We ran DFT-HSE06 on the (110) facet of Heusler VNi2Al (film thickness 6.1 Å) (remark: doubtful: it includes the strain energy of another functional's geometry) and found that its specific surface energy is 2.19 J/m^2. When Al substituting for Ge in K2Cu2GeS4 [P2/c] (1 in 4) is calculated with ωB97X, the calculated E_gap (HOMO-LUMO) is 4.724 eV, the total magnetic moment per cell is 1 Bohr magnetons and the maximum spin magnetic moment on a single atom is 0.166 Bohr magnetons.